formula & case & method & remark & solution energy (against bulk Ni) [eV] & solution energy (against a free Ni atom) [eV] \\
\hline
added Ni atom in a-AlN & q = +2 e, Fermi level in mid-gap, arithmetic mean over the global-minimum sites of the cells & DFT (r2SCAN) & not checked against measurements; a learned potential made the glass & 2.37 & -2.22 \\